DFT results

[r²SCAN+rVV10 on rescaled rev-vdW-DF2 geometries] S diffusion into the Si-terminated (112) surface of tetragonal MoSi₂, sulfur at 1.2 atoms per nm², moving from its lowest energy minimum at depths up to 2.15 Å to its lowest at depths of 2.15 to 4.3 Å (remark: not checked against measurements; metastable, as a structure with a displaced host atom lies over 1 eV lower; the saddle leads to a state with a displaced host atom; not the effective barrier, as the route passes a lower minimum that would trap the atom): energy of the saddle point relative to the starting site, without zero-point energy = 2.46 eV
[r²SCAN+rVV10 on rescaled rev-vdW-DF2 geometries] outdiffusion of atomic nitrogen at the aluminum/nickel-terminated NiAl(110) surface, 10.0 N/nm² adlayer (7 per cell), initial state: weakest-bound atom at its most stable site up to 2.15 Å deep, final state: at its most stable surface site, others adsorbed throughout (remark: not checked against measurements; the layer reconstructs the surface, and other reconstructions may be lower; not the effective barrier, as the route passes a lower minimum that would trap the atom): energy of the saddle point relative to the starting site, without zero-point energy = 1.00 eV